At the DFT-PBE level, the (010) surface of SnSiO4 (Cmmm) (6.5 Å film) shows an avg. NN distance r_NN of 1.862 Å, a distance between the top and bottom atomic planes of the slab of 5.848 Å and a minimum interatomic distance of 1.744 Å.